Calculated properties

Crystal	Symmetry	System	Theory	Remark	Result
Ni8Be3AlSi4	No. 146	(2-1-16) facet, no spin	r2SCAN	-	specific surface energy 2.15 J/m²
(H3O)FeO(AsF6)2	No. 62	-	r2SCAN+U+rVV10	-	volume 11.3 Å3/atom
Co5Al4Si	P4/mmm	(110) surface	r2SCAN	-	E_vac − EF 4.97 eV
ordered Sr2MgW0.2Mo0.8O6	No. 2	-	r2SCAN	-	net magnetic moment μ 0.00 μ_B/atom
Ge3Sb4	No. 215	-	r2SCAN+D4	-	net magnetic moment μ 0.00 μ_B/atom
Co7H	No. 166	-	r2SCAN	-	net magnetic moment μ 1.40 μ_B/atom
MoSe3	No. 71	-	r2SCAN+rVV10	-	heat of formation -0.28 eV per atom
C26H22O2N6S16	No. 2	gap: HSE06, wavelength: 589, thickness: 500	r2SCAN	-	calculated Kane energy parameter of the lowest vertical band-to-band transition 0.00 eV
HfFeCu2	P21	-	r2SCAN	-	D_calc 10.89 g/cm³; energy relative to competing phases 41 meV per atom; E_coh 4.86 eV per atom; density of states at the Fermi level 0.53 per eV per atom
Al4SiC2	No. 14	-	r2SCAN	-	heat of formation -0.09 eV per atom
Al2RuO5	No. 52	-	r2SCAN	-	volume 9.4 Å3/atom
MgMn2MoO6	Pna21	-	r2SCAN+U	-	volume 11.6 Å3/atom
beta-Co2As2O7	No. 12	-	spin-polarised G₀W₀@HSE06 (with r2SCAN+U's spin-orbit coupling added)	-	energy separation between spin-up and spin-down conduction band minima from one-shot GW on HSE06 with spin-orbit interaction 0.00 eV; Eg (HSE06+G0W0+SOC) 4.73 eV; energy of the lowest unoccupied d state above the CBM (G0W0 on HSE06, with SOC) 1.54 eV
ordered RhPdCd0.5Zn1.5	No. 123	-	HSE06	-	calculated band-gap energy 0.00 eV
NiTe2	No. 58	-	r2SCAN+rVV10	the crystal is unstable	negative of the reaction energy (−ΔEr) with solid S 0.48 eV per S atom
Ti2Co6NiSi3	No. 164	-	r2SCAN	-	shear modulus 102 GPa; E 263 GPa